Relaxed structures from a DFT study of Li on Ga's site next to a vacancy of O in Ga2O3 (C2/m); on the O site with 3 Ga at 1.84 to 1.94 Å and the Ga site with 6 O at 1.94 to 2.07 Å

They can include metastable forms, forms that only their symmetry keeps from distorting, and reference structures, such as a clean host or a free molecule. Many lattices were held, and may come from another functional. Learned potentials proposed many of the starting structures, and made any amorphous part.

A supercell with the defect (67 Ga, 1 Li and 101 O atoms, charge -2), relaxed in r2SCAN:
169
Lattice="-3.3507 -4.5598 -11.2842 -1.3888 -12.1593 5.641 -10.8679 6.0797 -5.6454" pbc="T T T"
Ga -13.527 -1.516 -15.261
Ga -13.513 1.526 -15.267
O -13.041 -4.559 -13.497
O -13.047 -1.52 -13.491
O -13.051 1.513 -13.494
Ga -10.183 -2.986 -12.947
Ga -10.172 0.123 -12.941
O -9.19 -4.522 -12.676
O -9.209 -1.448 -12.659
Ga -13.402 -6.082 -12.342
Ga -13.411 -3.04 -12.331
Ga -13.412 0 -12.329
O -11.517 -6.08 -11.664
O -5.386 -4.551 -11.649
O -11.523 -3.031 -11.646
O -11.518 0.01 -11.644
O -13.576 -7.6 -10.953
O -7.441 -6.072 -10.936
O -13.575 -4.562 -10.937
O -7.449 -3.035 -10.923
O -13.579 -1.522 -10.927
Ga -11.682 -7.601 -10.251
Ga -11.676 1.524 -10.257
Ga -11.685 -10.618 -10.223
Ga -5.557 -6.074 -10.235
Ga -11.685 -4.582 -10.228
Ga -5.546 -3.024 -10.248
Ga -11.688 -1.531 -10.239
O -9.778 -4.569 -9.955
O -9.774 -7.601 -9.904
O -3.64 -6.072 -9.928
O -9.781 -1.535 -9.91
O -9.783 1.503 -9.893
Ga -8.762 -9.119 -9.592
Ga -8.766 -6.08 -9.591
Ga -8.787 -3.06 -9.612
Ga -8.78 -0.014 -9.623
O -12.041 -12.139 -9.075
O -12.044 -9.108 -9.091
O -5.874 -7.597 -9.085
O -12.044 -6.092 -9.093
O -5.877 -4.541 -9.095
O -12.037 -3.061 -9.079
O -5.898 -1.512 -9.08
O -12.043 -0.01 -9.087
O -12.034 3.038 -9.081
O -8.215 -9.162 -7.887
O -8.213 -6.041 -7.889
O -8.34 -12.134 -7.832
O -8.337 -3.069 -7.839
O -8.326 -0.025 -7.841
Ga -5.452 -10.638 -7.309
Ga -11.488 -8.829 -7.3
Ga -5.474 -7.6 -7.286
Ga -11.486 -6.371 -7.303
Ga -5.444 -4.559 -7.311
Ga -11.551 -3.167 -7.306
Ga -5.424 -1.519 -7.305
Ga -11.567 -0.058 -7.316
Ga -11.563 3.011 -7.311
O -4.442 -12.161 -7.031
O -10.603 -10.485 -7.029
O -4.441 -9.123 -7.036
O -4.441 -6.079 -7.035
O -10.597 -4.717 -7.033
O -4.429 -3.041 -7.022
O -10.591 -1.593 -7.023
O -10.583 1.48 -7.013
O -10.575 4.542 -7.026
Ga -8.686 -13.642 -6.676
Ga -8.676 -10.54 -6.702
Li -8.419 -7.6 -6.726
Ga -8.669 -4.662 -6.704
Ga -2.514 -3.043 -6.689
Ga -8.674 -1.558 -6.688
Ga -8.67 1.505 -6.692
O -6.775 -13.68 -6.004
O -6.756 -10.667 -5.99
O -12.907 -9.122 -5.996
O -12.905 -6.08 -5.996
O -6.752 -4.531 -5.996
O -6.769 -1.513 -6.007
O -6.777 1.521 -6.003
O -6.658 -7.599 -5.896
O -8.837 -12.175 -5.278
O -8.805 -5.996 -5.253
O -2.708 -4.563 -5.284
O -8.831 -3.026 -5.29
O -2.71 -1.518 -5.284
O -8.834 -0.003 -5.287
O -8.837 3.037 -5.282
O -8.808 -9.206 -5.249
Ga -6.944 -12.138 -4.607
Ga -6.964 -9.091 -4.619
Ga -13.065 -7.607 -4.62
Ga -6.961 -6.102 -4.622
Ga -6.942 -3.053 -4.612
Ga -6.943 0.005 -4.604
Ga -6.947 3.058 -4.592
O -11.133 -7.608 -4.352
O -5.023 -15.191 -4.278
O -5.026 -12.164 -4.272
O -11.17 -4.56 -4.259
O -5.029 -3.023 -4.266
O -11.159 -1.525 -4.276
O -5.035 0.016 -4.266
O -11.159 1.519 -4.283
O -5.035 -9.127 -4.237
O -5.034 -6.062 -4.238
Ga -4.022 -13.675 -3.982
Ga -4.039 -10.64 -3.977
Ga -10.143 -9.138 -4.005
Ga -4.061 -7.594 -3.98
Ga -10.14 -6.08 -4.013
Ga -4.04 -4.547 -3.975
Ga -10.161 -3.048 -3.994
Ga -4.036 -1.505 -3.979
Ga -10.171 -0.002 -3.983
O -7.273 -10.641 -3.426
O -7.326 -7.597 -3.406
O -7.272 -4.55 -3.434
O -7.288 -1.515 -3.447
O -7.297 1.533 -3.441
O -3.569 -13.679 -2.206
O -3.576 -10.635 -2.2
O -9.73 -9.132 -2.206
O -3.57 -7.595 -2.203
O -9.724 -6.09 -2.215
O -3.561 -4.544 -2.201
O -9.697 -3.042 -2.218
O -3.574 -1.502 -2.203
O -3.586 1.546 -2.193
Ga -6.814 -10.636 -1.659
Ga -6.827 -7.592 -1.655
Ga -6.815 -4.549 -1.666
Ga -6.82 -1.498 -1.672
O -5.819 -12.158 -1.36
O -5.824 -6.073 -1.368
O -11.964 -4.565 -1.377
O -5.827 -3.02 -1.369
O -5.831 -9.112 -1.348
Ga -10.055 -7.605 -1.055
Ga -10.05 -4.565 -1.063
Ga -3.901 -12.157 -1.043
Ga -3.92 -9.117 -1.045
Ga -3.92 -6.072 -1.045
Ga -3.92 -3.028 -1.036
Ga -3.933 0.016 -1.037
O -2.03 -9.135 -0.36
O -8.172 -7.602 -0.356
O -2.033 -6.09 -0.363
O -8.167 -4.558 -0.379
O -2.029 -3.038 -0.359
O -10.222 -6.08 0.347
O -4.086 -4.554 0.349
O -4.096 -10.632 0.364
O -4.089 -7.6 0.363
Ga -2.196 -10.658 1.029
Ga -2.198 -7.611 1.037
Ga -2.207 -4.561 1.051
O -6.426 -6.073 1.338
O -6.427 -9.104 1.379
Ga -5.428 -10.621 1.67
Ga -5.428 -7.579 1.674
O -2.558 -12.173 2.205
O -2.564 -9.129 2.199
O -2.532 -6.094 2.191
Ga -2.086 -12.171 3.975
Ga -2.09 -9.123 3.973
